compound & space group & method & calculated E$_{gap}$ [eV] \\
\hline
Na2Cr2SnSe6 & C2/m & HSE06 & 1.68 \\